DFT results

r²SCAN+rVV10 gives bixbyite-type Y2O3(111) prefluorinated with 3.1 F/nm² in bridge sites, after uptake of 1.0 HF/nm² (surface unit cell of 1.94 nm²) (remark: from a provisional projection) an avg. ICOHP (O–Y back bonds, intact), before modification, surface O binding 1 added H of -4.39 eV and an average O-Y back-bond ICOHP after surface modification (unbroken bonds, surface O with 1 added H) of -2.55 eV.